Simulation summary

α-cristobalite SiO2(101) with 4.9 single silanols per nm², reaction O-InEt2* + H2O → O-InEt(OH)* + C2H6 (co-reactant's ligand exchange; following O-H* + InEt3 → O-InEt2* + C2H6; the grafted In is bonded to one O and one OH of the surface), 1.63 nm² cell
functional: r²SCAN+rVV10
TS bond length of the new In-O bond: 2.18 angstrom
TS bond length of the new H-O bond: 1.49 angstrom
TS bond length of the new H-C bond: 1.39 angstrom
transition-state O-H bond length, shorter of the two bonds broken: 1.03 angstrom
interatomic O-H distance at the TS for the longer of two bonds that break: 1.28 angstrom
TS bond length of the scissile In-C bond: 2.35 angstrom